First-principles data

zinc-blende CdTe in F-43m, F on Te's site, charge -1, C2v symmetry by r²SCAN -> F–Cd separation averaged over 2 neighbours of the defect's fluorine atom (64-site supercell, single-k-point sampling) 2.214 Å, net spin magnetic moment 0 μ_B